Simulation summary

r2SCAN gives Sr6YSc(BO3)6 in R-3 an ε∞ (r2SCAN) of 3.08.
r2SCAN gives CaFe2O4-type In₂O₄Sr an ε∞ (r2SCAN) of 4.18.
r2SCAN gives CuInS₄Sn in Imma an ε∞ (r2SCAN) of 8.93.
r2SCAN gives AgInMgSe₃ in C222₁ an ε∞ (r2SCAN) of 6.26.
r2SCAN predicts that tetradymite-type Sb2Te2Se in R-3m has an ε∞ (r2SCAN) of 28.36.
r2SCAN predicts that LN-type O₃SnZn has an ε∞ (r2SCAN) of 4.32.
r2SCAN gives Hf(CN2)2 in Pbcn an ε∞ (r2SCAN) of 4.11.
r2SCAN predicts that Sr2SbCl in I41/amd has an ε∞ (r2SCAN) of 5.80.
r2SCAN gives sillimanite (Al2SiO5) in Pnma an ε∞ (r2SCAN) of 2.74.
r2SCAN predicts that tetragonal LaO₄V in I4₁/amd has an ε∞ (r2SCAN) of 3.94.
r2SCAN gives delafossite CuLaO₂ an ε∞ (r2SCAN) of 4.59.
r2SCAN predicts that CdMgSe₂ in I-42d has an ε∞ (r2SCAN) of 5.15.